Computed values

Formula	Symmetry	System	Theory	Remark	Relaxed work of separation (both faces together) [J/m²]
Rh	Fm-3m	(111) cleavage through a layer of interstitial H, Γ_H = 5.33 nm⁻² (1 per 3 primitive 2D cells), cell charge q = 0, cleaved between atomic planes spaced by 2.19 Å	r²SCAN+rVV10 on r²SCAN geometries	not checked against measurements; r2SCAN probably overstates the clean faces' magnetism	4.60